First-principles data

Task: estimate the DFT (r2SCAN) result for an O atom (bonded to 1 In and 2 Ga; 3.10 Å from the defect) at an O vacancy holding one H (charge +1; as H on metal; the missing O was bonded to 2 In and 1 Zn; nearest metals Zn at 1.8 Å, In at 2.1 Å, In at 2.1 Å, Ga at 3.3 Å and Zn at 3.5 Å) in a-InGaZnO4 obtained at a quenching rate of 3 K ps⁻¹ (remark: not checked against measurements; a learned potential made the glass; without the cell's charged background, about 0.2 eV higher per unit of positive charge; with the core hole its sign may differ).
Answer: initial-state O 1s binding-energy shift (relative to its element's mean in the defect-free film) -0.10 eV and initial-state O 1s binding-energy shift (relative to the same atom without the defect) 0.13 eV

Q: What does DFT (r2SCAN) give for an O atom (bonded to 1 In, 1 Ga and 2 Zn; 3.93 Å from the defect) at an O vacancy (charge +2; the missing O was bonded to 2 In, 1 Ga and 1 Zn; nearest metals Ga at 2.1 Å, In at 2.4 Å, In at 2.5 Å, Zn at 2.7 Å and In at 3.0 Å) in amorphous In-Ga-Zn oxide (In:Ga:Zn = 4:2:3) (remark: not checked against measurements; a learned potential made the glass; without the cell's charged background, about 0.2 eV higher per unit of positive charge; with the core hole its sign may differ)?
A: The initial-state O 1s binding-energy shift (relative to its element's mean in the defect-free film) is 0.64 eV and the initial-state O 1s binding-energy shift (relative to the same atom without the defect) is 0.29 eV.

Q: What does DFT (r2SCAN) give for an O atom (bonded to 3 In and 1 Ga; 3.81 Å from the defect) at interstitial H (charge +1; as a hydroxyl; nearest metals In at 2.6 Å, In at 2.6 Å, In at 2.7 Å, Ga at 2.8 Å and Ga at 2.9 Å) in amorphous In-Ga-Zn oxide (In:Ga:Zn = 3:1:2) (remark: not checked against measurements; a learned potential made the glass; without the cell's charged background, about 0.2 eV higher per unit of positive charge; with the core hole its sign may differ)?
A: The initial-state O 1s binding-energy shift (relative to its element's mean in the defect-free film) is 0.48 eV and the initial-state O 1s binding-energy shift (relative to the same atom without the defect) is 0.11 eV.

Q: What does DFT (r2SCAN) give for an O atom (bonded to 2 In and 2 Ga; 3.59 Å from the defect) at an O vacancy holding one H (charge +1; as H on metal; the missing O was bonded to 3 In and 1 Ga; nearest metals In at 2.1 Å, Ga at 2.1 Å, In at 2.4 Å, In at 2.6 Å and In at 3.3 Å) in non-crystalline In-Ga oxide of metal composition In:Ga = 2:1 (remark: not checked against measurements; a learned potential made the glass; without the cell's charged background, about 0.2 eV higher per unit of positive charge; with the core hole its sign may differ)?
A: The initial-state O 1s binding-energy shift (relative to its element's mean in the defect-free film) is 0.42 eV and the initial-state O 1s binding-energy shift (relative to the same atom without the defect) is -0.07 eV.

Q: What does DFT (r2SCAN) give for an O atom (bonded to 1 Ga and 2 Zn; 3.27 Å from the defect) at an O vacancy holding one H (charge -1; as H on metal; the missing O was bonded to 1 In, 1 Ga and 1 Zn; nearest metals Zn at 1.5 Å, Ga at 1.6 Å, In at 2.4 Å, Ga at 3.1 Å and Zn at 3.3 Å) in a-In–Ga–Zn–O with cation ratio In:Ga:Zn = 1:3:2 (remark: not checked against measurements; a learned potential made the glass; the structure isn't a minimum in HSE06; metals trap two of the electrons, and in HSE06 such forms are almost never as stable as charge +1; without the cell's charged background, about 0.2 eV higher per unit of positive charge; with the core hole its sign may differ)?
A: The initial-state O 1s binding-energy shift (relative to its element's mean in the defect-free film) is -0.21 eV and the initial-state O 1s binding-energy shift (relative to the same atom without the defect) is -0.02 eV.

Q: What does DFT (r2SCAN) give for an O atom (bonded to 2 In and 1 Ga; 2.55 Å from the defect) at interstitial H (charge -1; as H on metal; nearest metals Zn at 1.7 Å, In at 2.0 Å, Ga at 2.7 Å, In at 3.2 Å and In at 3.3 Å) in amorphous In-Ga-Zn oxide (In:Ga:Zn = 2:1:1) (remark: not checked against measurements; a learned potential made the glass; usually not the lowest form at this charge; without the cell's charged background, about 0.2 eV higher per unit of positive charge; with the core hole its sign may differ)?
A: The initial-state O 1s binding-energy shift (relative to its element's mean in the defect-free film) is -0.30 eV and the initial-state O 1s binding-energy shift (relative to the same atom without the defect) is -0.08 eV.

Q: What does DFT (r2SCAN) give for an O atom (bonded to 2 In and 1 Zn; 2.55 Å from the defect) at interstitial H (charge -1; as H on metal; nearest metals Zn at 1.7 Å, In at 1.9 Å, Zn at 2.3 Å, In at 2.7 Å and In at 3.3 Å) in a-In–Ga–Zn–O with cation ratio In:Ga:Zn = 3:1:1 (remark: not checked against measurements; a learned potential made the glass; usually not the lowest form at this charge; includes a lasting rearrangement of the glass; without the cell's charged background, about 0.2 eV higher per unit of positive charge; with the core hole its sign may differ)?
A: The initial-state O 1s binding-energy shift (relative to its element's mean in the defect-free film) is -0.37 eV and the initial-state O 1s binding-energy shift (relative to the same atom without the defect) is -0.19 eV.

Task: estimate the DFT (r2SCAN) result for an O atom (bonded to 3 In; 3.22 Å from the defect) at interstitial H (charge +1; as a hydroxyl; nearest metals In at 2.5 Å, In at 2.6 Å, In at 2.9 Å, In at 3.1 Å and In at 3.3 Å) in amorphous In2O3 (remark: not checked against measurements; a learned potential made the glass; the structure isn't a minimum in HSE06; without the cell's charged background, about 0.2 eV higher per unit of positive charge; with the core hole its sign may differ).
Answer: initial-state O 1s binding-energy shift (relative to its element's mean in the defect-free film) -0.13 eV and initial-state O 1s binding-energy shift (relative to the same atom without the defect) 0.19 eV

Q: What does DFT (r2SCAN) give for an O atom (bonded to 2 In and 1 Ga; to 3 In and 1 Ga without the defect; 1.68 Å from the defect) at interstitial H (charge -1; as a hydroxyl; nearest metals Ga at 2.5 Å, In at 2.6 Å, In at 2.7 Å, Ga at 2.8 Å and In at 3.1 Å) in a-In–Ga–Zn–O with cation ratio In:Ga:Zn = 4:1:1 (remark: not checked against measurements; a learned potential made the glass; metals trap two of the electrons, and in HSE06 such forms are almost never as stable as charge +1; includes a lasting rearrangement of the glass; without the cell's charged background, about 0.2 eV higher per unit of positive charge; with the core hole its sign may differ)?
A: The initial-state O 1s binding-energy shift (relative to its element's mean in the defect-free film) is -0.13 eV and the initial-state O 1s binding-energy shift (relative to the same atom without the defect) is -0.11 eV.

Q: What does DFT (r2SCAN) give for an O atom (bonded to 2 In and 1 Ga; 3.00 Å from the defect) at an O vacancy holding one H (charge +1; as H on metal; the missing O was bonded to 2 In and 2 Ga; nearest metals In at 2.2 Å, Ga at 2.4 Å, Ga at 2.4 Å, In at 2.8 Å and Ga at 3.4 Å) in amorphous In-Ga oxide (In:Ga = 1:1) (remark: not checked against measurements; a learned potential made the glass; without the cell's charged background, about 0.2 eV higher per unit of positive charge; with the core hole its sign may differ)?
A: The initial-state O 1s binding-energy shift (relative to its element's mean in the defect-free film) is -0.27 eV and the initial-state O 1s binding-energy shift (relative to the same atom without the defect) is 0.18 eV.

Task: estimate the DFT (r2SCAN) result for an O atom (bonded to 1 In, 1 Ga and 1 Zn; 2.81 Å from the defect) at an O vacancy holding one H (charge -1; as H on metal; the missing O was bonded to 1 In, 2 Ga and 1 Zn; nearest metals Zn at 1.8 Å, In at 2.2 Å, Ga at 2.4 Å, Ga at 3.1 Å and Zn at 3.4 Å) in a-In–Ga–Zn–O with cation ratio In:Ga:Zn = 1:2:1 (remark: not checked against measurements; a learned potential made the glass; it may ionize in a larger cell; metals trap two of the electrons, and in HSE06 such forms are almost never as stable as charge +1; without the cell's charged background, about 0.2 eV higher per unit of positive charge; with the core hole its sign may differ).
Answer: initial-state O 1s binding-energy shift (relative to its element's mean in the defect-free film) -0.05 eV and initial-state O 1s binding-energy shift (relative to the same atom without the defect) 0.25 eV

Task: estimate the DFT (r2SCAN) result for an O atom (bonded to 2 In and 2 Zn; 3.39 Å from the defect) at interstitial H (charge -1; as H on metal; nearest metals In at 1.9 Å, In at 1.9 Å, In at 3.1 Å, Zn at 3.1 Å and Zn at 3.2 Å) in amorphous In-Zn oxide (In:Zn = 1:2) (remark: not checked against measurements; a learned potential made the glass; usually not the lowest form at this charge; without the cell's charged background, about 0.2 eV higher per unit of positive charge; with the core hole its sign may differ).
Answer: initial-state O 1s binding-energy shift (relative to its element's mean in the defect-free film) 0.24 eV and initial-state O 1s binding-energy shift (relative to the same atom without the defect) 0.01 eV